{"compound": "ScY2AlO6(11-20) slab", "space_group": "P-6m2, no. 187", "system": "slab thickness = 3.5 Å", "method": "DFT (r2SCAN)", "surface energy [J/m2]": 1.1}
{"compound": "B2PSb", "space_group": "P3m1", "method": "SevenNet-l3i5 (machine-learned potential)", "volume [Å³/atom]": 15}
{"compound": "ordered Cs0.5Rb0.5NiCl3", "space_group": "P-6m2, no. 187", "system": "neutral F_i center, cell size N_atoms = 30", "method": "DFT (PBEsol)", "net spin moment of the cell [μB]": 11, "largest spin moment on one atom [μB]": 1.411}
{"compound": "BaLa2HfO6", "system": "thin (001)-oriented layer, ~9 Å thick, indexed on the ordered crystal's axes, outermost La replaced by Y", "method": "DFT (PBE)", "electron affinity [eV]": 1.5}
{"compound": "ZrNF (zirconium nitride fluoride)", "space_group": "F-43m, no. 216", "system": "(110) surface, slab thickness = 5.5 Å", "method": "hybrid DFT (HSE06)", "theoretical smallest direct gap [eV]": 3.804}
{"compound": "WIrO4", "space_group": "I41md, no. 109", "system": "neutral Ir_W center, supercell size: 24 atoms, reference: pure elements", "method": "DFT (PBEsol)", "remark": "doubtful: it includes the strain energy of another functional's geometry", "formation energy [eV]": 2.6}
{"compound": "In2GaTe2Se(11-20) slab", "space_group": "P3m1, no. 156", "system": "slab thickness = 6.3 Å", "method": "DFT (PBEsol)", "work function [eV]": 4.6}
{"compound": "Al6PAs4Sb", "space_group": "P3m1, no. 156", "system": "neutral P_Sb center, cell size N_atoms = 48", "method": "HSE06@PBE", "theoretical widest gap near the Fermi level [eV]": 1.421, "theoretical gap between filled and empty levels [eV]": 1.421}
{"compound": "zircon-type ZrSiO4(110) slab", "system": "slab thickness = 7.0 Å", "method": "DFT (PBE)", "electron affinity [eV]": 3.6}
{"compound": "BiTeCl", "space_group": "P63mc", "system": "sheet, 1 layer", "method": "PBE+D3(BJ)", "cleavage energy [J/m2]": 0.3}
{"compound": "Sc3Al2InN6", "space_group": "C2/m", "method": "optB88-vdW", "theoretical band gap [eV]": 1.4}
{"compound": "chalcopyrite beryllium silicon nitride", "system": "C_N center, site fraction 1/16", "method": "DFT (PBEsol)", "net spin moment of the cell [μB]": 0.999, "largest spin moment on one atom [μB]": 0.316}
{"compound": "TiSiC2", "space_group": "R3m, no. 160", "system": "neutral C_i center, cell size N_atoms = 28", "method": "DFT (PBE)", "largest shift of a host atom [Å]": 1.172}
{"compound": "ordered Si0.5Ge0.5", "space_group": "Cm, no. 8", "system": "B_Si center (site 4 of 5), site fraction 1/15", "method": "PW91", "remark": "doubtful: it includes the strain energy of another functional's geometry", "substitution energy [eV]": 0.8}
{"compound": "TaNbO5", "space_group": "Pmn21, no. 31", "method": "RPBE", "remark": "doubtful: it includes the strain energy of another functional's geometry", "energy of mixing from Ta2O5 and Nb2O5 in the Pmmn structure [meV/atom]": 1.550}
{"compound": "MgAu2PbSn2", "space_group": "R3m", "system": "Cd substituting for Pb, 1 in 4", "method": "DFT (PBE)", "remark": "doubtful: it includes the strain energy of another functional's geometry", "substitution energy [eV]": -0.1}
{"compound": "MnP-type NiSi", "space_group": "Pnma", "system": "(001) surface, 8.4 Å film", "measured": "NiSi (Pnma): work function = 4.84 eV", "method": "DFT (PBE)", "work function [eV]": 4.5}
{"compound": "FeNiS2", "system": "free-standing 2D crystal", "method": "PET-OMat-S (machine-learned potential)", "remark": "doubtful: the cell and its end members may not have kept one structure", "energy of mixing from FeS and NiS as such sheets [meV/atom]": -9.277}
{"compound": "HfSeTe", "system": "neutral Te_Se center in a sheet, supercell size: 48 atoms, reference: pure elements", "method": "DFT (r2SCAN)", "remark": "doubtful: it includes the strain energy of another functional's geometry", "formation energy [eV]": 0.9}
{"compound": "Ca2TiSnO6", "space_group": "R3, no. 146", "method": "DFT (PBEsol)", "transverse speed of sound in a polycrystal [km/s]": 3.634, "elastic Debye temperature [K]": 519.0}
{"compound": "N-phase sodium niobium oxide(11-20) slab", "system": "slab thickness = 5.4 Å", "method": "DFT (LDA)", "surface energy [J/m2]": 1.0}
{"compound": "3R-MoS2", "space_group": "R3m", "system": "sheet, 2 layers", "method": "PET-OMat-S+D3(BJ) (machine-learned potential)", "cleavage energy [J/m2]": 0.5}
{"compound": "ordered Sr0.5Ca0.5Hf0.5Zr0.5O3", "space_group": "I-4, no. 82", "method": "DFT (LDA)", "theoretical band gap [eV]": 3.8}
{"compound": "AgW3", "space_group": "Fm-3m, no. 225", "method": "DFT (PBEsol)", "density [g/cm³]": 17.17, "mean distance to the nearest neighbour [Å]": 2.746, "lattice constant a [Å]": 6.341, "mean distance from W to its 8 nearest neighbours [Å]": 2.746, "mean distance from Ag to its 8 nearest neighbours [Å]": 2.746}